## Ga4NdNaSe8 (space group Fddd, No. 70)
r²SCAN+rVV10 results
remark: 4f levels left out
formation energy relative to the convex hull: 1 meV per atom
crystallographic density D_x: 5.09 g cm⁻³

## ZnNiMnO9P2 (space group Pnma, No. 62)
r²SCAN+U results
d_NN(P–O): 1.51 Å
d_NN(Mn–O): 1.73 Å
d_NN(Ni–O): 1.95 Å
d_NN(Zn–O): 1.98 Å